La3Au4Ge4 (C2/m); r2SCAN; Fermi-level density of states: 0.33 per eV per atom
La6MgZn (I4/mmm); r2SCAN; Fermi-level density of states: 0.75 per eV per atom
Y5Cu2Au3Al15 (I4mm); r2SCAN; Fermi-level density of states: 0.23 per eV per atom
MgZn (Pnma); r2SCAN; Fermi-level density of states: 0.27 per eV per atom
SrPd2GaAl (P4/nmm); r2SCAN; Fermi-level density of states: 0.57 per eV per atom
RbGa7 (R-3m); r2SCAN; Fermi-level density of states: 0.20 per eV per atom
HfCu4ZnAl2 (R-3m); r2SCAN; Fermi-level density of states: 0.38 per eV per atom
PtAu (R-3m); r2SCAN; Fermi-level density of states: 0.82 per eV per atom
ThPd6Pb (P4/mmm); r2SCAN; Fermi-level density of states: 0.19 per eV per atom
GdAl (Cmcm); r2SCAN; Fermi-level density of states: 0.38 per eV per atom
Tb4Co3Ga16 (P4/mmm); r2SCAN; Fermi-level density of states: 0.16 per eV per atom
KCdFe2Br8 (C2/m); r2SCAN+U+rVV10; Fermi-level density of states: 0.48 per eV per atom